Computed values

Task: estimate the DFT (r2SCAN) result for RuSb12O20 (space group I23).
Answer: interband spacing to the next-higher band at the electron band edge 0.23 eV, closest approach in energy of the top valence band to the next lower band around the VBM 0.00 eV, mh* along the lightest direction 6.39 mₑ, highest hole effective mass in any crystal direction 6.39 mₑ, absolute VBM offset between spin channels 0.00 eV and energy separation to the next band at the valence band maximum 0.11 eV